Simulation summary

Calculations on a (101) film of LiMgN (lithium magnesium nitride) (approximately 12 Å thick, with Ag on the outermost Li sites) with SCAN yield a valence band maximum below the vacuum level of 3.2 eV.
With PBEsol, we obtain for a sheet of BN (boron nitride) in P-6m2 (1L) a valence band maximum below the vacuum level of 5.9 eV.
Calculations on the MgZrN2 (11-20) surface in R-3m (film thickness 8.0 Å) with PBEsol yield a valence band maximum below the vacuum level of 3.5 eV.
Calculations on the (001) surface of alpha-PbF2 in Pnma (11.5 Å film) with LDA yield a valence band maximum below the vacuum level of 6.5 eV.
Calculations on a (110)-oriented surface of K2Se3 (potassium triselenide) in Cmc21 (film thickness 6.0 Å) with WC yield a valence band maximum below the vacuum level of 4.2 eV.
With HSE06, we obtain for a sheet of SnSb2Se2Te2 in R3m (1L) (remark: doubtful) a valence band maximum below the vacuum level of 5.2 eV.
Calculations on the Al5InSb6 (10-10) surface in P31m (film thickness 6.5 Å) with r2SCAN yield a valence band maximum below the vacuum level of 5.3 eV.
Calculations on a (111)-oriented surface of cubic potassium hexabromoplatinate(IV) (film thickness 6.1 Å) with HSE06@PBE yield a valence band maximum below the vacuum level of 7.1 eV.
Calculations on the (110) surface of Ba2YNbO6 in Fm-3m (12.0 Å film) with PBE yield a valence band maximum below the vacuum level of 5.2 eV.
With HSE06@PBE, we obtain for a sheet of ordered W0.5Mo0.5O3 in Pm (2 layers thick) (remark: doubtful) a valence band maximum below the vacuum level of 10.0 eV.
With r2SCAN, we obtain for the Mg3SSe2 (10-10) surface in P-3m1 (film thickness 6.6 Å) a valence band maximum below the vacuum level of 4.4 eV.
Calculations on a (001)-oriented surface of MgO (magnesium oxide) (film thickness 4.2 Å) with PBEsol yield a valence band maximum below the vacuum level of 5.3 eV. As measured, MgO (Fm-3m) has an ionisation energy of 9.1 eV (UPS).
With PBE+D3, we obtain for the BaSnS2 (010) surface in P21/c (film thickness 6.0 Å) a valence band maximum below the vacuum level of 3.7 eV.
With LDA, we obtain for a sheet of SnSSe in P3m1 (1 layer) (remark: doubtful) a valence band maximum below the vacuum level of 6.4 eV.
With HSE03, we obtain for the (11-20) surface of Al3PAs2 in P3m1 (7.9 Å film) a valence band maximum below the vacuum level of 5.8 eV.
With revPBE+D3(BJ), we obtain for the ordered Ga0.2Al0.8P (100) surface in I-4m2 (film thickness 3.9 Å) a valence band maximum below the vacuum level of 5.9 eV.
Calculations on the BaThTe4 (110) surface in C2/m (film thickness 11.4 Å) with PBEsol yield a valence band maximum below the vacuum level of 4.8 eV.
With HSE06, we obtain for the ordered Ba0.5Sr0.5Si2 (110) surface in C2221 (film thickness 20.0 Å) a valence band maximum below the vacuum level of 3.4 eV.
Calculations on the (001) surface of galena (PbS) in Fm-3m (9.0 Å film) with r2SCAN yield a valence band maximum below the vacuum level of 4.6 eV. Measurements on PbS (Fm-3m) find an ionisation energy of 5 eV (photoemission threshold).
With PBE+D3(BJ), we obtain for the GeSiCSn (11-20) surface in P3m1 (film thickness 3.8 Å) a valence band maximum below the vacuum level of 4.7 eV.
Calculations on a sheet of Bi2Te3 (bismuth telluride) in R-3m (2 layers thick) with r2SCAN+D4 yield a valence band maximum below the vacuum level of 5.1 eV. In experiments on Bi2Te3 (R-3m), the ionisation energy is 5.3 eV (photoemission threshold).
Calculations on the ordered In0.5Ga0.5P0.5As0.5 (010) surface in Cm (film thickness 4.1 Å) with HSE06@PBE yield a valence band maximum below the vacuum level of 5.7 eV.
With WC, we obtain for the Al2CTe (11-20) surface in R3m (film thickness 7.2 Å) a valence band maximum below the vacuum level of 4.6 eV.
With rSCAN, we obtain for a (110)-oriented surface of Si (silicon) (9.6 Å thick hydrogen-passivated film) a valence band maximum below the vacuum level of 4.9 eV.